DFT results

Formula & Case & Method & Remark & Defect-induced band shift in cation layer 7 with respect to the Fermi level [eV] & Defect-induced band shift in cation layer 8 with respect to the Fermi level [eV] \\
\hline
zero-bias MIM junction of FE Hf$_{0.5}$Zr$_{0.5}$O$_2$(001) (Pca2_1) with Zr(0001) on both sides & 8 cation planes thick, ordered alloy, hcp Zr strained to fit the film, abrupt single-domain model, polarization counted from cubic fluorite, polarized from bottom to top, with one O moved from the film's outermost layer into the electrode at the top interface, one per 79 Å², neutral cell, planes counted from the interface that the polarization points away from & r2SCAN+rVV10 & not checked against measurements; the electrode is strained by up to 6.6%; an electrode reconstructed & -0.19 & -0.08 \\
zero-bias MIM junction of FE Hf$_{0.5}$Zr$_{0.5}$O$_2$(001) (Pca2_1) with W(110) on both sides & 8-cation-layer film, cation-ordered, strained bcc W electrodes matching the film, abrupt single domain, cubic fluorite taken as zero polarization, P pointing from bottom interface to top, one O added between cation planes 2 and 3 from the bottom, 1 per 79 Å², charge-neutral cell, counting starts at the interface P points away from & r2SCAN+rVV10 & not checked against measurements; the added atom left the layer that it was put in & 0.18 & -0.01 \\
a shorted capacitor of wurtzite Al0.67Sc0.33N (0001) between Ti-ended TiN(111) electrodes & 8 cation planes thick, ordered alloy with zigzag chains of the rarer cation, rock-salt TiN strained to fit the film, abrupt single-domain model, polarized from bottom to top, with one N vacancy in the layer of cation plane 3 from the bottom, one per 55 Å², neutral cell, planes counted from the interface that the polarization points away from & r2SCAN+rVV10 & not checked against measurements; the electrode is strained by up to 5.6% & -0.16 & -0.08 \\